| Crystal | Symmetry | Case | Functional | Result | experimental value |
|---|---|---|---|---|---|
| rhombohedral CrV4 | R-3m | shear strain of +2.25% between the [11-20] and [0001] directions | PBEsol | min. optical phonon freq. at Γ (imag. as negative) 215.6 cm-1 | - |
| rhombohedral Al4CdP4S | R3m | - | PBEsol | incompressibility 82 GPa | - |
| tetragonal Bi2Mg4O | I4/mmm | - | HSE06 | min. optical phonon freq. at Γ (imag. as negative) 64.99 cm-1 | - |
| D019 Mn3Ge | - | - | LDA (VWN) | net spin moment 1.69 μ_B/atom | Mn3Ge (D0_22, I4/mmm): saturation moment per atom 0.23 μB (298 K, composition Mn3.4Ge) |